{"compound": "WZn6", "space_group": "Fm-3m", "system": "Mg substituting for Zn, 1 in 24", "method": "DFT-PBEsol", "density of electronic states g(E) within roughly 0.4 eV on either side of the Fermi level [states/eV per atom]": 0.561}
{"compound": "Co3Mo", "space_group": "I4/mmm, No. 139", "method": "DFT (r2SCAN)", "density of electronic states g(E) within roughly 0.4 eV on either side of the Fermi level [states/eV per atom]": 0.829, "spin polarization near EF [%]": -26.98, "maximum local spin moment [μ_B]": 1.505}
{"compound": "PtTe2", "space_group": "P-3m1", "method": "DFT (LDA)", "density of electronic states g(E) within roughly 0.4 eV on either side of the Fermi level [states/eV per atom]": 0.394}
{"compound": "AgTa8", "space_group": "I4/mmm, No. 139", "system": "Cd incorporated on the Ag sublattice, 1 in every 5 substituted", "method": "DFT-PBEsol", "density of electronic states g(E) within roughly 0.4 eV on either side of the Fermi level [states/eV per atom]": 0.902}
{"compound": "Ir3RhY2", "space_group": "R-3m, No. 166", "system": "neutral Ir vacancy, 24 atoms per supercell", "method": "DFT (r2SCAN)", "density of electronic states g(E) within roughly 0.4 eV on either side of the Fermi level [states/eV per atom]": 0.671}
{"compound": "Ge6Ir7Y4", "space_group": "Im-3m, No. 229", "system": "neutral Ir interstitial, 34 atoms per supercell", "method": "MS-PBEl", "density of electronic states g(E) within roughly 0.4 eV on either side of the Fermi level [states/eV per atom]": 0.372}
{"compound": "CuPd2Sn", "space_group": "P4/mmm, No. 123", "system": "neutral Cu on the Sn site, 32 atoms per supercell", "method": "r2SCAN+D3(BJ)", "density of electronic states g(E) within roughly 0.4 eV on either side of the Fermi level [states/eV per atom]": 0.376}
{"compound": "AsGa3Pt4Sr2", "space_group": "C222, No. 21", "system": "Co incorporated on the Pt sublattice (site 1 of 3), 1 in every 12 substituted", "method": "r2SCAN+rVV10", "remark": "doubtful: the cells may differ in a second way, such as a distortion that only some of them made, so their differences needn't come from the stated change", "density of electronic states g(E) within roughly 0.4 eV on either side of the Fermi level [states/eV per atom]": 0.388}
{"compound": "WC-type NNb", "system": "Li incorporated on the Nb sublattice, 1 in every 18 substituted", "method": "hybrid DFT (HSE06)", "density of electronic states g(E) within roughly 0.4 eV on either side of the Fermi level [states/eV per atom]": 0.126}
{"compound": "A15 V3Sb", "space_group": "Pm-3n", "system": "Ge substituting for Sb, 1 in 8", "method": "DFT-PBEsol", "density of electronic states g(E) within roughly 0.4 eV on either side of the Fermi level [states/eV per atom]": 0.944}
{"compound": "BiPd5Se", "space_group": "P4/mmm, No. 123", "method": "DFT (LDA)", "density of electronic states g(E) within roughly 0.4 eV on either side of the Fermi level [states/eV per atom]": 0.614}
{"compound": "AlInLa", "space_group": "P31m, No. 157", "system": "Sn incorporated on the In sublattice, 1 in every 9 substituted", "method": "r2SCAN+SOC", "density of electronic states g(E) within roughly 0.4 eV on either side of the Fermi level [states/eV per atom]": 0.546}
{"compound": "Al4AuLa2Pt3", "space_group": "P-4m2, No. 115", "method": "hybrid DFT (HSE06)", "density of electronic states g(E) within roughly 0.4 eV on either side of the Fermi level [states/eV per atom]": 0.559}
{"compound": "NbRh", "space_group": "Pmma", "system": "Ag substituting for Nb (site 1 of 2), 1 in 12", "method": "DFT (r2SCAN)", "density of electronic states g(E) within roughly 0.4 eV on either side of the Fermi level [states/eV per atom]": 0.816}
{"compound": "AlB2", "space_group": "P6/mmm, No. 191", "method": "SG4", "density of electronic states g(E) within roughly 0.4 eV on either side of the Fermi level [states/eV per atom]": 0.126}
{"compound": "CSi2", "space_group": "I-4m2, No. 119", "method": "DFT (r2SCAN)", "density of electronic states g(E) within roughly 0.4 eV on either side of the Fermi level [states/eV per atom]": 0.114}